Calculated properties

compound & symmetry & system & theory & remark & calculated band gap [eV] & experimental value \\
\hline
NaTaOCl4 & C2 & -2.4% biaxial strain in the (100) plane, other dimensions held & DD-RSH-CAM & - & 5.14 & - \\
Pt₃SO₅ & R3, #146 & - & rVV10 & - & 1.09 & - \\
Cu₂PtMn & I4/mmm, #139 & +4.5% [110] uniaxial strain & HSE06 hybrid DFT & - & 0.00 & - \\
AlSe & C2/m, #12 & - & MS2 & - & 1.69 & - \\
BaMoO4 & I41/a & on the lattice of PbMoO4 & DD-RSH-CAM & - & 7.18 & unstrained BaMoO4 (scheelite, I41/a): optical gap = 4.3 eV (powder, solid-state synthesis at 900 C, crystallite size 154 nm, UV-Vis absorption) \\
Mg2OsRuO8 & P2 & - & r2SCAN+rVV10 & - & 0.00 & - \\
InKSTe & Cc, #9 & - & DFT (PBEsol) & - & 1.61 & - \\
ordered Mg₀.₅Zn₀.₅Zr & P4mm, #99 & - & vdW-DF2 & - & 0.00 & - \\
PbCd3Se3Te & Pmm2 & +1.5% biaxial strain in the (010) plane & r2SCAN+rVV10 & - & 1.50 & - \\
MgCa₂SbAs & Cmc2₁, #36 & - & DFT-LDA & - & 0.34 & - \\
BiIn₄CaSb & Cm, #8 & - & HSE12 & doubtful: it relaxed to a cell whose proportions differ from the given one's by over 8% & 0.00 & - \\
GaPtZrLi & F-43m, #216 & - & DD-PBE0 & - & 1.62 & - \\
AuCaSi & P-6m2, #187 & - & DFT (PBEsol) & doubtful: it relaxed to a cell whose proportions differ from the given one's by over 8% & 0.00 & - \\
CdMoN2 & P63mc & on the lattice of ZnMoN2 & HSE06 hybrid DFT & doubtful & 0.32 & - \\
ScCaKF₆ & P-6, #174 & - & DD-r2SCANH & - & 11.77 & - \\
ScYOSe₂ & P4/nmm, #129 & - & HISS+SOC & - & 0.83 & - \\
BaZnGa2Al & I-4m2 & +2% uniaxial strain along [001] & HSE06 hybrid DFT & - & 0.00 & - \\
PbTlTeBr & R3m, #160 & fixed TlPbTeCl cell & HSE06 hybrid DFT & - & 1.25 & - \\
CuTi₂Ge & P4/mmm, #123 & +1% (001) biaxial strain, out-of-plane dimension fixed & optPBE-vdW & - & 0.00 & - \\
sinoite (Si₂N₂O) & - & under biaxial strain of +4.5% in the (001) plane & DFT (PBEsol) & - & 4.26 & - \\
In₂ScN₃ & P-3m1, #164 & under biaxial strain of -1.5% in the (0001) plane & HSE06 hybrid DFT & - & 2.29 & - \\
GaAg₂Ti₃ & P4/mmm, #123 & - & HSE06 hybrid DFT & - & 0.00 & - \\
TiMg₂GeO₆ & C2/m, #12 & fixed Mg₂SiGeO₆ cell & DD-r2SCANH & - & 4.47 & - \\
RhNaTe₂ & R-3m, #166 & - & HISS & - & 0.84 & - \\